Calculated properties

optB88-vdW//rev-vdW-DF2 predicts that the dissociation of adsorbed BH₃ into adsorbed BH₂ and H on Br-precovered Mo(110) (6.2 Br atoms per nm²) (surface cell area 1.12 nm²) (remark: the same calculation in rev-vdW-DF2 missed its lab check on clean surfaces' barriers) has a reaction barrier measured from the adsorbed reactant of 0.24 eV, an activation energy of the reverse reaction from the separately adsorbed products of 0.48 eV and a change in transition-state energy from the clean surface, with both energies relative to the gas of 0.46 eV.

ωB97M-V/SMD//B3LYP-D4 gives the second transition state for Si–Ge bond cleavage by aqueous F⁻ in the SiGe cluster model Si(GeH₃)(OH)₂-GeH₃ (3 further explicit waters, etchant at 1 mol/L, associative path; at this point: Si-Ge breaks) a Si–Ge(leaving group) Wiberg bond index of 0.38, an IAO-derived charge of the silicon center of 1.48 e and an IAO charge on the leaving Ge of -0.26 e.

r2SCAN predicts that w-AlN:B with B at 8.33% of cation sites ((0001) thin film, in-plane biaxial strain +2%, one Al₄₄B₄N₄₈ quasirandom supercell, homogeneous ferroelectric switching along the path through the planar h-BN-like configuration) (remark: the same calculation in r2SCAN+rVV10 missed its lab check; real films switch at far lower fields) has a forward intrinsic coercive field (maximum-slope estimate from the switching path) of 29.1 MV/cm and a theoretical intrinsic coercivity from the steepest slope of the polarization-reversal path, backward of 29.2 MV/cm.

rev-vdW-DF2 predicts that a 4-layer stack of InSe in AbbA BaaB AbbA BaaB stacking (site order: bottom to top, uppercase = anion) (remark: not checked against measurements) has a ⟨φ⟩_2 − ⟨φ⟩_1 (layer averages of the electrostatic potential at the atoms, numbered from the lowest layer) of 19.0 mV, a ⟨φ⟩_3 − ⟨φ⟩_2 (layer averages of the electrostatic potential at the atoms, numbered from the lowest layer) of 0.0 mV and a ⟨φ⟩_4 − ⟨φ⟩_3 (layer averages of the electrostatic potential at the atoms, numbered from the lowest layer) of -19.1 mV.

r2SCAN gives the complex formed by oxygen incorporated on the fluorine sublattice and hydrogen in an interstitial position in α-CaF₂ (charge 0, C3v symmetry, atom: the defect's H, with 1 O and 3 Ca as neighbours) a H···F distance to the nearest acceptor that the O–H bond points toward of 2.31 Å, an oxygen–fluorine distance from the donor to the closest acceptor that its O–H bond points towards of 2.69 Å and an O-H···F angle to the nearest acceptor that the O-H bond points toward of 103 °.

harmonic transition-state theory on rev-vdW-DF2 predicts that decomposition of adsorbed Ir(CH₂CHCH₂)(CO)₂ to adsorbed Ir(CH₂CHCH₂)(CO) and adsorbed CO on the Ir(211) surface (remark: this method missed its lab check on barriers) has a base-10 logarithm of the forward reaction rate constant in s⁻¹ at 200 °C of 12.4, a base-10 logarithm of the forward reaction rate constant in s⁻¹ at 300 °C of 12.5, a base-10 logarithm of the forward reaction rate constant in s⁻¹ at 400 °C of 12.6 and a log10 of the site-normalized backward rate constant in s⁻¹ at unit coverages, 300 °C of 6.0.

PBE0-D3(BJ) predicts that the gas-phase reaction Cu(hfac)(PH3) → Cu(hfac) + PH3 (hfac: hexafluoroacetylacetonato) has a reactant Cu-P distance to the leaving group of 2.119 Å, a total WMBO to the leaving ligand of 0.54, an inverse compliance constant of the breaking bond of 166 N/m, a Bader charge of the leaving ligand in the reactant of 0.19 e and a De to unrelaxed fragments of 176 kJ/mol.

optB86b-vdW predicts that a 5-layer stack of MoS2 in AbA CaC BcB CbC BaB stacking (site order: bottom to top, uppercase = anion) (remark: not checked against measurements) has a unit-cell parameter frozen at the single-layer value of 3.161 Å, a binding energy per interface between layers of 25.25 meV/Å², a potential step (top vacuum minus bottom vacuum) of 59.5 mV and a 2D electric polarization along the upward surface normal of 0.527 pC/m.

r2SCAN+rVV10 gives a rearranged form of amorphous Si3N4 with F and NH, after replacing 2.6 N per nm² by 3 F each (1.16 nm² surface cell) (remark: a rebuilt layer, which a real surface needn't reach; one patch of a glass that a learned potential made) an E_VBM − E_vac for the upper half of the slab of -7.26 eV and an E_LUMO − E_vac for the upper half of the slab of -2.56 eV.

optB88-vdW//rev-vdW-DF2 predicts that HCN on the Al/Rh-terminated (110) surface of RhAl (remark: the same calculation in rev-vdW-DF2 missed its lab check) has an adsorption energy, with more negative values meaning stronger binding of -1.20 eV and a ΔE_form with CH₄, NH₃ and H₂ gases as the energy reference of 1.90 eV.

transition-state theory on RPBE with r2SCAN+rVV10's prefactor gives an isolated Mo atom on Cu(100) precovered with 1/4 monolayer of I (remark: not checked against measurements; the added element's arrangement is assumed) a hopping rate per path in the easiest direction at 25 °C of 1.7e+08 s⁻¹, a hopping rate per path in the easiest direction at 100 °C of 1.3e+09 s⁻¹, a hopping rate per path in the easiest direction at 250 °C of 1.3e+10 s⁻¹ and a hopping rate per path in the easiest direction at 400 °C of 4.5e+10 s⁻¹.

HSE06 on r2SCAN geometries gives an O atom (bonded to 1 In and 2 Ga; 3.39 Å from the defect) at interstitial H (charge +1; as a hydroxyl; nearest metals Ga at 2.4 Å, Ga at 2.5 Å, Ga at 2.6 Å, Ga at 2.6 Å and In at 2.7 Å) in a-InGaZnO (In:Ga:Zn = 1:4:1) (remark: such values missed their lab check; a learned potential made the glass; the sign means little, as η is near 1) a C_Q (e²qQ/h) of ¹⁷O of 4.49 MHz.